At the r²SCAN level, a La atom occupying a Sr lattice site in Sr2VPO7 (space group Cm, monoclinic) (1 out of 6) shows a substitutional energy of -0.34 eV.
At the r2SCAN+rVV10 level, the (11-20) facet of RbLi2YCl6 (space group R-3, rhombohedral) (13.0-Å-thick slab) shows an IP of 7.56 eV.
According to optB86b-vdW+U, a freestanding sheet of NiCO5 (space group P1, triclinic) (thickness of 2 layers) (remark: doubtful: the run may have ended in a false, metastable or unconverged electronic or spin state) has a highest spin magnetic moment among all atomic sites of 1.603 μB.
At the BEEF-vdW level, the (1 1 0) facet of RhCo (space group P4mm, tetragonal) (7.4-Å-thick slab) shows a near-Fermi-level density of states (DOS, window half-width ≈ 0.2 eV) of 1.543 states/eV per atom, a spin polarization near the Fermi level of -29.67 % and a highest spin magnetic moment among all atomic sites of 1.889 μB.
According to r2SCAN+D3(BJ)-ATM, the (0 1 0) facet of SrLaAgSTe2 (space group Cmcm, orthorhombic) (14.4-Å-thick slab) has an electron affinity of 2.39 eV.
According to GGA-PBEsol, a Zr atom occupying a Ca lattice site (6-fold site) in Ca3Zn (space group Cmcm, orthorhombic) (1 out of 18) (remark: doubtful) has a substitutional energy of 1.11 eV.
At the MACE-MPA-0 (machine-learned potential) level, the (101) surface of NbAu2Zn3 (space group P4/mmm) (5.5 Å film) shows a surface formation energy of 1.05 J/m^2.
At the HSE level, palladium(II) oxide chloride (space group I4_1/amd, tetragonal) shows a formation enthalpy of -0.65 eV per atom.
According to mBEEF, a Te atom occupying a S lattice site (site 2 of 8) in MoVSn2S8 (space group P3m1, trigonal) (1 out of 32) (remark: doubtful: it includes the strain energy of another functional's geometry) has a substitutional energy of 1.39 eV.
According to r²SCAN, a Ta atom occupying a Zr lattice site (site 4 of 4) in Sr4Zr4O11 (space group P1, triclinic) (1 out of 8) has a substitutional energy of 2.58 eV.
At the HSE level, the (100) surface of CdSbP (space group C2) (8.8 Å film) shows an avg. NN distance rNN of 2.484 Å, a height difference between the highest and lowest nuclei in the film of 7.521 Å and a smallest interatomic separation of 2.186 Å.
At the GGA-PBEsol level, a Ge atom occupying an As lattice site in Sc5Co2As (space group Fmmm, orthorhombic) (1 out of 4) shows a substitutional energy of 0.85 eV.
At the GFN1-xTB (tight binding) level, a N atom occupying a Ge lattice site (site 2 of 7) in SnGe11 (space group R3, rhombohedral) (1 out of 44) shows a near-Fermi-level density of states (DOS, window half-width ≈ 0.4 eV) of 0.170 states/eV per atom.
According to r²SCAN, a Se atom occupying a S lattice site in PdPt3S4 (space group P4_2/m, tetragonal) (1 out of 16) has a lattice parameter a of 6.462 Å, a lattice parameter c of 6.637 Å, a mean distance between the dopant and its 4 nearest neighbours of 2.422 Å and a relative change in mean atomic volume of 0.947 %.
At the rev-vdW-DF2 level, the (10-10) facet of Sc3Rh4Cu (space group R-3m, rhombohedral) (5.1-Å-thick slab) (remark: doubtful: it includes the strain energy of another functional's geometry) shows a surface formation energy of 2.07 J/m^2.
At the PBEsol+DMFT level, TaWCr2 (space group Fm-3m) shows a maximum PM-phase persistent d-shell moment of 0.149 μB, a max. d-shell μ_inst of 1.855 μB and a m*/m_band of 1.177.
According to MACE-MPA-0 (machine-learned potential), Cd2Zn2S3Se (space group Cm, monoclinic) has a volume per atom of 24.0 Å³ per atom.
According to HSE, the (101) surface of CuSO4 (space group P-42c) (11.8 Å film) has a net magnetization of 0.17 Bohr magnetons per atom.
According to GGA-PBEsol, lithium iron dioxide (space group Cmcm, orthorhombic) (remark: doubtful) has a volume per atom of 9.1 Å³ per atom.
According to r2SCAN+D3(BJ), titanium triselenide (space group P2_1/m, monoclinic) has a formation enthalpy of -0.97 eV per atom.
At the GGA-PBEsol level, the (100) surface of In3GaAs2Sb2 (space group C2/m) (6.7 Å film) shows an avg. NN distance rNN of 2.743 Å, a height difference between the highest and lowest nuclei in the film of 5.496 Å and a smallest interatomic separation of 2.686 Å.
At the r²SCAN level, Sb substituting for Te (4-fold site) in Tl2SnTe5 (space group Fmmm) (1 in 20) (remark: doubtful: the moment doesn't fit the electron count, so bands are partly filled on this k-mesh) shows a M_tot per cell of 0.889 μB and a highest spin magnetic moment among all atomic sites of 0.284 μB.
At the PBEsol+DMFT level, Co2PdPtNi5 (space group Cm, monoclinic) shows a maximum PM-phase persistent d-shell moment of 1.551 μB, a max. d-shell μ_inst of 1.864 μB and a m*/m_band of 3.455.
At the MACE-MPA-0 (machine-learned potential) level, LaPtPd4 (space group Cmmm, orthorhombic) shows an incompressibility of 126 GPa.